Computed values

According to DFT (r2SCAN), titanium vanadium nitride (Ti3VN4) (space group #221) has an αV/3 at 100 K of 2.4 ppm/°C, an αV/3 at 200 K of 5.3 ppm/°C, an αV/3 at 300 K of 7.0 ppm/°C, an αV/3 at 400 K of 7.8 ppm/°C, an αV/3 at 500 K of 8.3 ppm/°C and an αV/3 at 700 K of 8.8 ppm/°C.
According to DFT (r2SCAN), ZrGeO4 (space group #88) has an αV/3 at 1000 K of 6.7 ppm/°C and an αV/3 at 1300 K of 6.8 ppm/°C.
At the DFT (r2SCAN) level, Zn4B6O12S (space group I-43m) shows an αV/3 at 1000 K of 6.1 ppm/°C and an αV/3 at 1300 K of 6.4 ppm/°C.
According to DFT (r2SCAN), antiperovskite Ca3SnO (space group Pm-3m) has an αV/3 at 100 K of 9.1 ppm/°C, an αV/3 at 200 K of 13.4 ppm/°C, an αV/3 at 300 K of 14.8 ppm/°C, an αV/3 at 400 K of 15.3 ppm/°C, an αV/3 at 500 K of 15.5 ppm/°C and an αV/3 at 700 K of 15.8 ppm/°C.